With r2SCAN+D3(BJ), we obtain for AgBO₂ (space group C2/c, #15) a hole effective mass mh* harmonically averaged over directions of 1.922 mₑ.

With r2SCAN, we obtain for MgBeGe₂P₃Sb (space group P1, #1) a hole effective mass mh* harmonically averaged over directions of 0.267 mₑ, a shear modulus (VRH average) of 41.55 GPa, a Young's modulus E in the Hill approximation of 104.2 GPa, a formation energy referenced to the C2 phases of Be₂Ge₂P₃Sb and Mg₂Ge₂P₃Sb of 39.60 meV atom⁻¹, a Poisson's ratio from the Hill-averaged bulk and shear moduli of 0.254 and a vL (polycrystal) of 5.765 km s⁻¹.

Calculations on Mg₂Ga₂AlVS₆Se₂ (space group Cm, #8) with PBEsol (remark: doubtful: the gap is so narrow that the bands may be inverted) yield a hole effective mass mh* harmonically averaged over directions of 1.714 mₑ.

Calculations on a sheet of TiSnPtS₆ (space group Cm, #8) (1 ML) with r2SCAN+SOC yield a hole effective mass mh* harmonically averaged over directions of 0.362 mₑ.

Calculations on a sheet of CaMgP2Se6 (space group R3) (1 layer) with r2SCAN+rVV10 yield a hole effective mass mh* harmonically averaged over directions of 0.817 mₑ.

With rVV10, we obtain for a sheet of ordered Sn₀.₅Ge₀.₅Se (space group P2₁/c, #14) (2-layer slab) a hole effective mass mh* harmonically averaged over directions of 0.251 mₑ.

Calculations on Cd2SnSeS3 (space group P1) with HSE06 yield a hole effective mass mh* harmonically averaged over directions of 0.467 mₑ and a formation energy referenced to the I4̄ phases of Cd₂SnSe₄ and Cd₂SnS₄ of 1.622 meV atom⁻¹.

With PBEsol, we obtain for Th2NAsO (space group P2/m) a hole effective mass mh* harmonically averaged over directions of 0.770 mₑ, a shear modulus (VRH average) of 73.50 GPa, a Young's modulus E in the Hill approximation of 187.3 GPa, a Poisson's ratio from the Hill-averaged bulk and shear moduli of 0.274, a vL (polycrystal) of 4.923 km s⁻¹ and a polycrystalline transverse sound velocity of 2.745 km s⁻¹.

With rev-vdW-DF2, we obtain for As₂S₂O (space group C2, #5) (remark: doubtful) a hole effective mass mh* harmonically averaged over directions of 1.481 mₑ.

Calculations on ordered MoTe₀.₂₅S₁.₇₅ (space group R3m, #160) with rev-vdW-DF2 yield a hole effective mass mh* harmonically averaged over directions of 0.933 mₑ and a formation energy referenced to the R3m phases of MoS₂ and MoTe₂ of 11.48 meV atom⁻¹.

With r2SCAN, we obtain for ordered HfTi₂Si₀.₅Ge₀.₅O₈ (space group Immm, #71) a hole effective mass mh* harmonically averaged over directions of 2.050 mₑ, a median optical excitation energy of 7.074 eV and a formation energy referenced to the Cmmm phases of HfTi₂GeO₈ and HfTi₂SiO₈ of 2.089 meV atom⁻¹.

With AM05, we obtain for LaLuAl₂O₆ (space group P4/mmm, #123) a hole effective mass mh* harmonically averaged over directions of 0.806 mₑ.